DFT results

Within HSE06, monoclinic cesium strontium magnesium sulfide Cs₂SrMg₂S₄ [C2/m] is found to have a computed band-gap energy of 3.74 eV.
Within PBEsol+D3(BJ), orthorhombic SrGa₂S₂Se₂ [Cccm] is found to have a computed band-gap energy of 2.16 eV.